Computed values

dielectric-dependent PBE0 run on a-La0.9Y0.1O1.5 on 4H-SiC (remark: a learned potential made the glass) finished: calculated insulator bandgap Eg = 5.12 eV
dielectric-dependent PBE0 run on a-Ca0.6Si0.4O1.02N0.25 on 4H-SiC (remark: a learned potential made the glass) finished: calculated insulator bandgap Eg = 5.28 eV
dielectric-dependent PBE0 run on a-AlO1.09N0.27 on 4H-SiC (remark: a learned potential made the glass) finished: calculated insulator bandgap Eg = 5.93 eV
dielectric-dependent PBE0 run on a-Al2O3 on 4H-SiC (remark: a learned potential made the glass) finished: calculated insulator bandgap Eg = 7.25 eV
dielectric-dependent PBE0 run on amorphous Y0.7Al0.3O0.91N0.39 on 4H-SiC (remark: a learned potential made the glass) finished: calculated insulator bandgap Eg = 4.06 eV
dielectric-dependent PBE0 run on amorphous Hf2La2O7 on 4H-SiC (remark: a learned potential made the glass) finished: calculated insulator bandgap Eg = 5.76 eV
dielectric-dependent PBE0 run on a-B0.8Al0.2O1.5 on GaN (remark: a learned potential made the glass) finished: calculated insulator bandgap Eg = 9.32 eV
dielectric-dependent PBE0 run on a-Ta2O5 on GaN (remark: a learned potential made the glass) finished: calculated insulator bandgap Eg = 5.68 eV
dielectric-dependent PBE0 run on a-Al0.6La0.4O0.91N0.39 on 4H-SiC (remark: a learned potential made the glass) finished: calculated insulator bandgap Eg = 4.38 eV
dielectric-dependent PBE0 run on a-Al0.7Si0.3O0.37N0.86 on 4H-SiC (remark: a learned potential made the glass) finished: calculated insulator bandgap Eg = 4.81 eV
dielectric-dependent PBE0 run on amorphous Si0.7B0.3O1.85 on GaN (remark: a learned potential made the glass) finished: calculated insulator bandgap Eg = 10.3 eV
dielectric-dependent PBE0 run on amorphous Ga0.6Zr0.4O1.24N0.31 on 4H-SiC (remark: a learned potential made the glass) finished: calculated insulator bandgap Eg = 4.38 eV
dielectric-dependent PBE0 run on a-Al0.7P0.3O1.8 on GaN (remark: a learned potential made the glass) finished: calculated insulator bandgap Eg = 8.59 eV
dielectric-dependent PBE0 run on a-Hf0.6Nd0.4O1.1N0.47 on 4H-SiC (remark: a learned potential made the glass; 4f levels left out) finished: calculated insulator bandgap Eg = 4.03 eV